First-principles data

SrBi2O4 [C2/m], -1% uniaxial strain parallel to [001] | r2SCAN+D3(BJ) | longest distance from Bi to its first shell of neighbours: 2.278 Å | mean transverse strain: 0.158 %
bismuth selenide [P21/m], under biaxial strain of -1.5% in the (100) plane | r2SCAN | longest distance from Bi to its first shell of neighbours: 3.113 Å | strain normal to the (100) plane: 1.399 %
In2BiSbSe4 [P2/m], under biaxial strain of +1.6% in the (001) plane | r2SCAN | longest distance from Bi to its first shell of neighbours: 2.995 Å | strain normal to the (001) plane: -1.960 %
monoclinic Ba2BiTaO6, under biaxial strain of +2% in the (100) plane | r2SCAN | longest distance from Bi to its first shell of neighbours: 2.403 Å | strain normal to the (100) plane: -1.232 %
ScBiO3 [Cc], -1.5% biaxial strain in the (001) plane | PBEsol | longest distance from Bi to its first shell of neighbours: 2.447 Å | strain normal to the (001) plane: 0.964 %
ordered Ti2BiSb2.5As0.5 [Amm2], under biaxial strain of -2.4% in the (010) plane | r2SCAN | longest distance from Bi to its first shell of neighbours: 3.003 Å | strain normal to the (010) plane: 1.660 %
Bi5SbWO12 [P1], under biaxial strain of +4.5% in the (010) plane | r2SCAN (remark: doubtful: two programs disagree under PBEsol) | longest distance from Bi to its first shell of neighbours: 3.156 Å
orthorhombic bismuth sulfide, -1.6% uniaxial strain parallel to [001] | r2SCAN+D3(BJ) | longest distance from Bi to its first shell of neighbours: 3.413 Å | mean transverse strain: 0.435 %